Formula  Space group  System  Method  Remark  Result  measured
rhombohedral Al5BiP2Sb2  R3m  -  SevenNet-0 (machine-learned potential)  -  elastic tensor component C44 18.33 GPa; ν_VRH 0.329; polycrystalline longitudinal elastic wave velocity v_l 4.502 km/s; S-wave velocity of the polycrystalline material 2.272 km/s; Debye temperature derived from elastic moduli 254.4 K  -
orthorhombic CuInO4Sb  Imma  -  LDA+U  -  density of states within about 0.4 eV of the Fermi energy 0.226 states/eV per atom  -
monoclinic Cr4Mo3  C2/m  -  LDA  -  density of states within about 0.2 eV of the Fermi energy 0.775 states/eV per atom  -
tetragonal Ca  I4/mmm  -  MEAM (force field)  doubtful  G_VRH 14.63 GPa; Hill-averaged Young's modulus 34.60 GPa; elastic tensor component C11 29.72 GPa; elastic tensor component C12 12.34 GPa; elastic tensor component C44 20.75 GPa; ν_VRH 0.182  Ca (Fm-3m): shear modulus 7.9 GPa, Young's modulus 20.59 GPa, Poisson's ratio 0.31 (348 K)
hexagonal AgAlMg2  P6_3/mmc  -  WC  -  density of states within about 0.2 eV of the Fermi energy 0.296 states/eV per atom  -
tetragonal CuIr3Pt4  P4/mmm  lattice parameters set to Co3Pt4Cu values  GGA-PBEsol  -  bulk modulus K 464 GPa  -
monoclinic BaCaSe4Ti  P2_1/m  -  r²SCAN  doubtful  directionally averaged hole effective mass (harmonic mean) 1.209 m_0  -
tetragonal CH4As2O  P-42_1m  pressurized to 3 GPa  rVV10  doubtful  average electron effective mass 0.64 m_0  -